DFT results

compound  space group  system  method  result
YSc6InN8  R3m, No. 160  neutral nitrogen-site vacancy (site 1 of 8), supercell of 48 atoms  HSE06  calculated width of the largest electronic gap close to EF 0.571 eV; calculated energy gap between occupied and unoccupied states 0.000 eV
Na2BiInSe4  P2/m  -  vdW-DF2  calculated width of the largest electronic gap close to EF 0.480 eV; calculated energy gap between occupied and unoccupied states 0.480 eV
PbN3Cl  P2_1/m, No. 11  neutral nitrogen-site vacancy (site 1 of 3), supercell of 40 atoms  DD-RSH-CAM  calculated width of the largest electronic gap close to EF 2.664 eV; calculated energy gap between occupied and unoccupied states 1.665 eV; total spin moment per cell 1 μB; largest single-site spin moment (m_max) 0.197 μB
CaC2-III  -  germanium atom occupying a carbon lattice site (4-fold site), site fraction 1/48  revPBE0  calculated width of the largest electronic gap close to EF 2.949 eV; calculated energy gap between occupied and unoccupied states 2.949 eV
KAsSeO6  P312, No. 149  neutral interstitial selenium, supercell of 27 atoms  HSEsol  calculated width of the largest electronic gap close to EF 2.860 eV; calculated energy gap between occupied and unoccupied states 2.860 eV
Cd2Hg2S3Se  Pm  Te substituting for S (site 1 of 3), 1 in 12  r²SCANh+SOC  calculated width of the largest electronic gap close to EF 0.853 eV; calculated energy gap between occupied and unoccupied states 0.853 eV
Na2LiRhH6  Fm-3m, No. 225  neutral lithium-site vacancy, supercell of 40 atoms  HSE06  calculated width of the largest electronic gap close to EF 3.605 eV; calculated energy gap between occupied and unoccupied states 0.000 eV
BeCdSn2As4  I-42m, No. 121  neutral tin-site vacancy, supercell of 32 atoms  HSE06  calculated width of the largest electronic gap close to EF 0.274 eV; calculated energy gap between occupied and unoccupied states 0.000 eV